We ran r2SCAN+rVV10 on NiZn15Sn16Sb16As16 in P1 and found that its theoretical band gap is 0.13 eV. When Hf3V3N in Fd-3m is calculated with r2SCAN+rVV10, the theoretical band gap is 0.00 eV.